- MnCoNi6 (P4/mmm): SevenNet-l3i5 (machine-learned potential) single-crystal elastic constant C44 126.1 GPa
- AlIn3As4 (#215), +4.5% [110]/[001] shear strain: DFT-LDA E_strain 6.692 meV/atom, τ 1.794 GPa
- zinc telluride (#160): mBJ calculated minimum vertical band gap 2.573 eV [measured: ZnTe (F-43m): band gap = 2.2 eV (approximate)]
- Sn5CdO6 (Pmm2), +0.5% biaxial strain in the (001) plane: PBE+D3(BJ) calculated energy band gap 0.00 eV